Calculated properties

compound & symmetry & functional & charge-current spin polarization P$_j$ (majority spin positive) [%] & smallest principal plasma frequency [eV] & maximum plasma frequency over all directions [eV] & ρ × λ [10⁻¹⁶ Ω m²] & minimum ρλ over the transport axes [10⁻¹⁶ Ω m²] & resistivity–mean free path product along the least favorable axis [10⁻¹⁶ Ω m²] \\
\hline
trigonal Mn$_2$Fe$_3$Al$_4$ & P-3m1, No. 164 & r²SCAN & 79 & 5.14 & 5.19 & 12.2 & 11.4 & 12.6 \\